First-principles data

When Ag₂TeSe₂S in Cc is calculated with r²SCAN + spin-orbit coupling (remark: The undoped crystal's own electrons and holes change the coefficient by 10 μV/K or more up to 10¹⁸ per cm³ at 600 K and up to 10¹⁹ at 900 K, and the second set's often at heavier doping and lower temperature too. Those values hang on the gap, and on giving electrons and holes the same relaxation time. r2SCAN usually makes a gap too narrow. HSE06 gives these bands a gap of 1.24 eV), the undoped Seebeck coefficient with scattering by density of states (600 K) is -225 μV/K and the undoped Seebeck coefficient with scattering by density of states (900 K) is -115 μV/K.